the gas-phase dissociative electron attachment e⁻ + SbH2(iPr) → SbH2⁻ + iPr was studied in CCSD(T)//ωB97X-D3(BJ) (remark: not checked against measurements), where its 0 K thermochemical threshold energy equals 0.80 eV.
Within vdW-DF2, SiMe3(NMe2) adsorbed on bare cubic TaN(100), distorted (molecularly adsorbed at 0.65 per nm²) (remark: the same calculation in r2SCAN+rVV10 missed its lab check; the thin slab distorts; the surface is metastable, as it has a lower form; at best metastable, as a reacted form is lower in r2SCAN+rVV10) is found to have an adsorption energy E_ads (negative = exothermic) of -0.76 eV.
Within r²SCAN + T-matrix and Boltzmann transport, Al on In's site in wurtzite InN (P63mc) (neutral, averaged over directions) (remark: this method missed its lab check) is found to have a lattice thermal conductivity κ_L (300 K, 1e17 defects/cm³) of 118 W/mK, a κ_L at 300 K with 1 × 10¹⁸ defects/cm³ of 116 W/mK, a lattice thermal conductivity at 300 K for a defect concentration of 1 × 10¹⁹ cm⁻³ of 103 W/mK, a lattice thermal conductivity κ_L (300 K, 1e20 defects/cm³) of 64.9 W/mK and a k_L (300 K, defect conc. 1e21 cm⁻³) of 25.1 W/mK.
the CH₃CH₂SH···Si(OH)(OSiH₃)₃ reactant complex on the gas-phase pathway to H₂O + Si(OSiH₃)₃(SCH₂CH₃) (singlet; second reactant: a molecular model of a lone silanol; surface modeled: silica) was studied in r²SCAN-D4//ωB97X-D3(BJ) (remark: not checked against measurements), where its ΔH_298 with respect to the isolated reactants equals -29.0 kJ mol⁻¹.
AlMe3 adsorbed on Ru(0001), with a full layer of H in fcc hollows (coverage 0.99 per nm², intact) was studied in vdW-DF2 (remark: not checked against measurements; counts from the monomer, though the vapour can be largely dimers), where its adsorption energy E_ads (negative = exothermic) equals -0.47 eV.
Within r²SCAN, an O atom (bonded to 1 In and 2 Ga; 3.50 Å from the defect) at interstitial H (charge -1; as a hydroxyl; nearest metals In at 2.4 Å, In at 2.5 Å, In at 2.6 Å, Ga at 2.9 Å and In at 2.9 Å) in amorphous InGaO_x (In/Ga = 3/1) (remark: such values missed their lab check; a learned potential made the glass; it may ionize in a larger cell; metals trap two of the electrons, and in HSE06 such forms are almost never as stable as charge +1) is found to have a ¹⁷O quadrupolar coupling constant C_Q of 5.18 MHz and an electric-field-gradient (EFG) asymmetry η of 0.88.
Within rev-vdW-DF2//r²SCAN+rVV10, the reaction Si2H6(g) → Si2H5* + H* (dissociative adsorption) at two neighbouring atoms of a step's edge (bare Si and bare Si) on stepped Si(001)-(2×1) with nonrebonded SB steps, H-terminated except at the reaction site (periodic surface cell, 4.73 nm²) (remark: r2SCAN+rVV10 missed its lab check on barriers; a spin crossing wasn't calculated; its electronic state is in doubt) is found to have a forward reaction barrier from the adsorbed state of 0.05 eV, a transition-state energy relative to the separated reactants of -0.34 eV, an E_a,rev of 2.12 eV and an overall barrier height, largest energy difference between any state and a later, higher one of 0.05 eV.
Within PBEsol on r²SCAN+rVV10 geometries, rutile TiO₂ with 1 Ti replaced by Hf in a supercell of 8 formula units (C2/m film in (110) orientation, epitaxial strain η = +2%, ideal rutile axes labeled so that a ≤ b) (remark: not checked against measurements; for one orientation of the dopants; its symmetry isn't settled) is found to have a site-averaged aa component of the O Born effective charge tensor of -2.86 e, an average Born dynamical charge of O along b of -2.86 e and a mean O Born charge Z* parallel to the c axis of -3.55 e.
Within optB88-vdW//r²SCAN+rVV10, the reaction HfCl4 → HfCl3* + Cl* at a full inhibitor layer of aniline (bound by aniline → C6H6N* + H*; 1.4 per nm²), less one molecule per cell, on dried a-SiO₂ with strained, exposed Si sites and 1.4 free OH/nm² (simulation cell cross-section 1.45 nm²) (remark: not checked against measurements; one patch of a glass that a learned potential made; the slab has a lower form) is found to have a transition-state energy relative to the separated reactants of -0.75 eV, a transition-state energy relative to the adsorbed state of 0.61 eV, a shift of the transition-state energy by the inhibitor, inhibited less uninhibited surface, each at its best site of 0.11 eV and a reaction energy from the separated reactants to the adsorbed products of -3.11 eV.
The reaction Si-C + HCl → Si-Cl + H-C of one molecule with one Si-C bond in a-SiCN:H with 39 at.% H (modeled as Si₃₆N₂₂C₂₈H₅₄) (saddle-point configuration for a single 1.92 Å bond chosen for a low saddle-point energy, nearest neighbours 2 N and 2 C for the attacked Si, 1 H and 3 Si for the leaving C, angles to the bond at the latter 93°, 102° and 146°) was studied in r²SCAN+rVV10 (remark: the glass is a bond-switching model; the highest of 2 saddles), where its internuclear distance r between the attacked silicon and the leaving carbon equals 2.32 Å, its distance of the molecule's chlorine atom from the attacked silicon atom equals 2.98 Å, its distance between the attacking molecule's chlorine and the transferring hydrogen equals 2.03 Å and its C(leaving)–H(transferred) distance equals 1.13 Å.
Within harmonic transition-state theory on optB88-vdW//rev-vdW-DF2, the reaction cyclo[C(CCH)CHCHCHCH]* → cyclo[C(CCH)CCHCHCH]* + H* on Al/Ir-terminated IrAl(110) (remark: the same calculation in rev-vdW-DF2 missed its lab check on barriers) is found to have a log10(k_1/s⁻¹), forward step, T = 200 °C of 7.7, a log10(k_1/s⁻¹), forward step, T = 300 °C of 8.7, a log10(k_1/s⁻¹), forward step, T = 400 °C of 9.4 and a log10 of the reverse rate coefficient in s⁻¹ per surface site at 300 °C, for unit coverages of the reacting species of 6.6.
Within LAK, high-temperature Ir₂LaSi₂ (geometry optimized at the r²SCAN level) is found to have an areal ballistic conductance for transport normal to the (001) plane of 0.229 ×10¹⁵ S/m², an areal ballistic conductance for transport normal to the (100) plane of 0.568 ×10¹⁵ S/m², an areal ballistic conductance for transport normal to the (110) plane of 0.566 ×10¹⁵ S/m², an areal ballistic conductance for transport normal to the (101) plane of 0.549 ×10¹⁵ S/m² and an areal ballistic conductance for transport normal to the (111) plane of 0.553 ×10¹⁵ S/m².
polar orthorhombic Hf₀.₅Zr₀.₅O₂ (space group 29) with a cation-site Ge fraction of 6.25% ((111) film, -2% biaxial strain, Hf₁₅Zr₁₅Ge₂O₆₄ SQS cell, homogeneous polarization switching via the tetragonal phase) was studied in r²SCAN+rVV10 (remark: not checked against measurements; the tetragonal structure is distorted), where its end-point energy difference of the switching path (final minus initial) at fixed dopant arrangement equals -1.4 meV per formula unit, its ferroelectric polarization P_s along c, half of the total reversal 2P_s equals 48.2 μC/cm² and its out-of-plane P_s equals 28.9 μC/cm².
Within DD-PBE0, interstitial O in amorphous Ga-Zn oxide (Ga:Zn = 2:1) (at a site where it rests at charge 0 as a peroxide ion, with O bonded to Ga at 1.89 Å, Zn at 2.22 Å, and O bonded to Ga at 1.86 Å, Zn at 2.05 Å) (remark: a learned potential made the glass; not checked against measurements, and a related check on crystals missed; a single hole may be bound too weakly; one site in one model) is found to have an effective U parameter (correlation energy) of -0.69 eV.
Within r²SCAN, substitutional Cl on the Rh site at the Σ3 (112)[1-10] symmetric tilt grain boundary of CsCl-type RhAl (most open Rh substitutional site, solute coverage 1/0.87 nm⁻²) (remark: not checked against measurements) is found to have a solute binding energy relative to a substitutional site in bulk RhAl, negative if bound of -0.55 eV.
gaseous CrO2Cl (name: chlorodioxochromium) was studied in ωB97X-D3(BJ), where its ZPE equals 0.204 eV.
Within PBE0-D3(BJ)//ωB97X-D3(BJ), the production of OAc⁻ plus Ru(OAc)₂ by dissociative attachment of a free electron to vapor-phase Ru(OAc)₃ (remark: not checked against measurements) is found to have a 0 K thermochemical threshold energy of 0.13 eV.
Within scalar-relativistic r²SCAN, an isolated neutral O–Hg atom pair (lowest of the calculated electronic states) is found to have a HOMO level at 0.5 Å separation of -6.67 eV, a HOMO level at 0.6 Å separation of -6.21 eV, a HOMO level at 0.7 Å separation of -5.96 eV, a HOMO level at 0.8 Å separation of -5.68 eV, a HOMO level at 0.9 Å separation of -5.49 eV and a HOMO level at 1 Å separation of -5.50 eV.
BaTiO3 (P4mm) (tetragonal perovskite structure, in shear on (001) along [010], other stresses relaxed) was studied in r²SCAN (remark: in r2SCAN the structure is unstable, or nearly so, even before it's strained), where its Cauchy shear stress τ under 1.4% shear deformation equals 0.90 GPa, its Cauchy shear stress τ under 1.92% shear deformation equals 1.48 GPa, its Cauchy shear stress τ under 2.4% shear deformation equals 2.05 GPa, its Cauchy shear stress τ under 3.5% shear deformation equals 3.16 GPa, its Cauchy shear stress τ under 7% shear deformation equals 6.49 GPa and its Cauchy shear stress τ under 10.5% shear deformation equals 8.97 GPa.
An O atom (bonded to 1 Ga and 2 Zn; 3.22 Å from the defect) at an O vacancy holding one H (charge -1; as H on metal; the missing O was bonded to 1 In, 1 Ga and 1 Zn; nearest metals In at 1.5 Å, Ga at 1.7 Å, Zn at 1.9 Å, Zn at 3.4 Å and Zn at 3.4 Å) in InGaZnO₄ in a low-density amorphous state at 5.24 g/cm³ was studied in HSE06 on r²SCAN geometries (remark: such values missed their lab check; a learned potential made the glass; metals trap two of the electrons, and in HSE06 such forms are almost never as stable as charge +1), where its ¹⁷O quadrupolar coupling constant C_Q equals 4.12 MHz.
Within r²SCAN, F trapped at a vacancy of Co in cubic cobalt aluminide (Pm-3m, No. 221) (1 Co and 4 Al around the fluorine atom) (remark: run without spin, though r2SCAN would give the crystal moments) is found to have a ħω_min of the three F normal modes (frozen host) of 16 meV, a F vibrational energy ħω (middle of three modes, frozen host lattice) of 16 meV and a highest vibrational mode energy ħω of F (host atoms fixed) of 37 meV.
gaseous IrMeCl3 (name: trichloro(methyl)iridium) was studied in r²SCAN-D4//ωB97X-D3(BJ) (remark: not checked against measurements; a ground state's spin is unsure), where its AEA equals 3.04 eV and its VDE (anion) equals 3.22 eV.
The initial uptake of HfCl4 after the inhibitor (dimethylamino)trimethylsilane (100 Pa; a full layer wherever it stays) on (100) face of Cu₂O with 5.6 bridging OH groups per square nanometer, as a model of natively oxidized copper, against amorphous SiO₂ with 4.1 OH groups per square nanometer (p_precursor = 10 Pa) was studied in transition-state theory on r²SCAN+rVV10 (no better than guessing on published processes) (remark: this method missed its lab check on sticking probabilities; first steps on ideal surfaces, not a film's selectivity; one patch of a glass that a learned potential made; the limits are for a further step that takes 1 s or no time; the slab has a lower form; this approach missed its lab check on selectivity; uptake on SiO2 may be too high; uptake on oxidised Cu is rough), where its lower bound on log₁₀(r_Cu,ox/r_SiO₂) for oxidized Cu at 150 °C equals -5.8, its lower bound on log₁₀(r_Cu,ox/r_SiO₂) for oxidized Cu at 250 °C equals -4.1, its upper bound on log10(r_ox-Cu/r_SiO₂) at 150 °C equals 0.8 and its upper bound on log10(r_ox-Cu/r_SiO₂) at 250 °C equals 0.5.
gaseous GeH(OH) (name: hydrido(hydroxo)germanium) was studied in ωB97X-D3(BJ), where its net Hirshfeld charge on the Ge atom equals 0.28 e, its Hirshfeld charge on the terminal H atom bonded to the central Ge equals -0.10 e and its charge on the hydroxy group from Hirshfeld population analysis equals -0.18 e.